DFT results

hydroxylated alpha-Al2O3 (0001) surface with 15.3 bridging OH groups per square nanometre, reaction O-AlMe(OiPr)* + H2O → O-Al(OH)(OiPr)* + CH4 (co-reactant's ligand exchange; following O-H* + AlMe2(OiPr) → O-AlMe(OiPr)* + CH4; the grafted Al is bonded to one O and one OH of the surface), 1.37 nm² cell by r2SCAN+rVV10 → length of the new Al-O bond in the product 1.74 Å
Si(100)-2×1 surface with one OH and one H per dimer and all OH groups aligned on one side of the row, reaction O-H* + AlMe3 → O-AlMe2* + CH4 (first ligand exchange), 1.18 nm² cell by r2SCAN+rVV10 → length of the new Al-O bond in the product 1.75 Å
alpha-cristobalite SiO2 (101) surface, single silanol coverage 4.9 /nm², reaction O-AlMeCl* + H2O + H2O → O-AlCl(OH)* + CH4 + H2O (co-reactant's ligand exchange; following O-H* + AlMe2Cl → O-AlMeCl* + CH4; the grafted Al is bonded to one O and one OH of the surface), 1.63 nm² cell by r2SCAN+rVV10 → length of the new Al-O bond in the product 1.71 Å
hydroxylated monoclinic HfO2(001), with 7.6 bridging OH per nm², reaction O-H* + AlMe2(OiPr) → O-AlMe(OiPr)* + CH4 (first ligand exchange), 1.06 nm² cell by r2SCAN+rVV10 → length of the new Al-O bond in the product 1.78 Å
a-Ta2O5 with 4.7 OH/nm², reaction O-H* + AlEt3 → O-AlEt2* + C2H6 (first ligand exchange), 1.27 nm² cell by r2SCAN+rVV10 (remark: one patch of a glass that a learned potential made) → length of the new Al-O bond in the product 1.84 Å
TiN(111) + 1 ML O (next-layer N sites) + 1/3 ML H (on O), reaction O-H* + AlMe2(OiPr) → O-AlMe2* + iPrOH (AlMe2(OiPr) = isopropoxodimethylaluminium), 0.93 nm² cell by r2SCAN+rVV10 → length of the new Al-O bond in the product 1.74 Å